First-principles data

elemental nitrogen (No. 15) (under uniaxial strain of +1% in the [001] direction) was studied in PET-OMAD-S+D3(BJ) (machine-learned potential) (remark: doubtful: it relaxed to a cell whose proportions differ from the given one's by over 8%), where its energy relative to the unstrained cell equals 0.056 meV/atom and its uniaxial stress, positive in tension equals 0.048 GPa.
zinc fluorozirconate (No. 148) (under uniaxial strain of +1.6% in the [0001] direction) was studied in r2SCAN, where its energy relative to the unstrained cell equals 1.347 meV/atom and its uniaxial stress, positive in tension equals 1.249 GPa.
Within PBEsol, ScAlN2 (P3m1) (-0.75% uniaxial strain along [11-20]) is found to have an energy relative to the unstrained cell of 0.383 meV/atom and a uniaxial stress, positive in tension of -1.287 GPa.
Mg2CuAlSe4 (No. 121) ((100) in-plane biaxial strain of +3%, no out-of-plane cell relaxation) was studied in r2SCAN, where its energy relative to the unstrained cell equals 16.02 meV/atom and its mean in-plane stress, positive in tension equals 3.359 GPa.
Within PET-OMat-S+D3(BJ) (machine-learned potential), copper(II) metasilicate (No. 51) (under uniaxial strain of +1.5% in the [010] direction) (remark: not the ground state) is found to have an energy relative to the unstrained cell of 2.453 meV/atom and a uniaxial stress, positive in tension of 4.508 GPa.
InGaAl2P4 (No. 111) (under uniaxial strain of +0.8% in the [001] direction) was studied in PBEsol, where its energy relative to the unstrained cell equals 0.325 meV/atom and its uniaxial stress, positive in tension equals 0.616 GPa.
Within PET-OMat-S (machine-learned potential), GeSiC2 (No. 160) ([1-100]–[0001] shear strain: +2.4%) is found to have an energy relative to the unstrained cell of 2.298 meV/atom and a shear stress of 2.654 GPa.
Cs4TlI4Cl (No. 79) (under uniaxial strain of -1.6% in the [100] direction) was studied in LDA, where its energy relative to the unstrained cell equals 0.739 meV/atom and its uniaxial stress, positive in tension equals -0.308 GPa.
Within BEEF-vdW, Ba2SrH3O3Br3 (No. 146) (under uniaxial strain of -1% in the [11-20] direction) is found to have an energy relative to the unstrained cell of 0.250 meV/atom and a uniaxial stress, positive in tension of -0.313 GPa.
Within PET-OMAD-S+D3(BJ) (machine-learned potential), rock-salt MgSe (Fm-3m) (+4.5% biaxial strain in the (110) plane, other dimensions held) is found to have an energy relative to the unstrained cell of 37.07 meV/atom and a mean in-plane stress, positive in tension of 6.106 GPa.
Within MACE-MPA-0 (machine-learned potential), BaB2GeO6 (No. 148) (under uniaxial strain of -0.75% in the [0001] direction) is found to have an energy relative to the unstrained cell of 0.144 meV/atom and a uniaxial stress, positive in tension of -0.506 GPa.
Within MACE-MPA-0+D3(BJ) (machine-learned potential), Cs2SnHgBr6 (No. 148) (+3.6% (0001) biaxial strain) is found to have an energy relative to the unstrained cell of 9.646 meV/atom and a mean in-plane stress, positive in tension of 1.156 GPa.
Ca3CdO4 (No. 47) (-0.5% (001) biaxial strain) was studied in PBEsol, where its energy relative to the unstrained cell equals 0.509 meV/atom and its mean in-plane stress, positive in tension equals -1.230 GPa.
Within vdW-DF2, chalcopyrite-type zinc silicon diphosphide (under uniaxial strain of -3% in the [110] direction, other dimensions fixed) is found to have an energy relative to the unstrained cell of 8.997 meV/atom and a uniaxial stress, positive in tension of -4.754 GPa.
calcium monoaluminate (No. 11) (under uniaxial strain of -2.4% in the [100] direction) was studied in r2SCAN, where its energy relative to the unstrained cell equals 7.882 meV/atom and its uniaxial stress, positive in tension equals -10.34 GPa.
InGaN2 (No. 156) (under uniaxial strain of -3% in the [0001] direction) was studied in GFN1-xTB (tight binding), where its energy relative to the unstrained cell equals 5.825 meV/atom and its uniaxial stress, positive in tension equals -4.057 GPa.